Simulation summary

Compound; Symmetry; Case; Theory; Remark; Result
monoclinic nickel silver copper oxide NiAg2CuO4; No. 10; -; r2SCAN; -; "a-axis length 5.060 Å; unit cell dimension b 2.962 Å; c-axis length 6.410 Å; density 7.257 g/cm³; mean nearest-neighbour distance 1.966 Å; conventional unit cell angle β 106.8 °"
AlB2-type magnesium diboride; No. 191; -; PBEsol+SOC; -; mean density of states in a window of roughly ±0.2 eV centred on E_F 0.232 states/eV per atom
Hf4SnS9Se; P3m1; at 2 GPa; HSE06+D3; -; calculated bandgap energy 1.14 eV
monoclinic ordered Sn2Ge0.5Si0.5C; No. 6; under an applied pressure of 2 GPa; TM; -; mean density of states in a window of roughly ±0.2 eV centred on E_F 0.226 states/eV per atom
In2TiCl6; P-3m1; -; r2SCAN; doubtful: it includes the strain energy of another functional's geometry; formation energy -1.48 eV/atom
hexagonal zirconium sulfide Zr2S; No. 194; under an applied pressure of 10 GPa; GFN1-xTB (tight binding); -; mean density of states in a window of roughly ±0.2 eV centred on E_F 3.010 states/eV per atom
trigonal barium strontium iron oxide Ba2SrFe3O9; No. 164; shear strain of +1.5% between the [11-20] and [1-100] directions; HISS; -; calculated bandgap energy 0.00 eV
triclinic C12H11Cl3CoN6; No. 2; under an applied pressure of 1 GPa; r2SCAN+rVV10; -; net spin moment 0.09 μB per atom